- orthorhombic Ga₂SrO₄ (Pnma, No. 62): SevenNet-0 (machine-learned potential) lowest zone-center optical phonon frequency (negative if imaginary) 74.40 cm⁻¹
- tetragonal Li₅PTe (P4/mmm, No. 123): MACE-MPA-0 (machine-learned potential) lowest zone-center optical phonon frequency (negative if imaginary) 67.21 cm⁻¹
- BaMn2F6 (P-31m): DFT-PBEsol lowest zone-center optical phonon frequency (negative if imaginary) 60.53 cm⁻¹
- hexagonal AlRu₉ (P-6m2, No. 187): SevenNet-0 (machine-learned potential) lowest zone-center optical phonon frequency (negative if imaginary) 22.84 cm⁻¹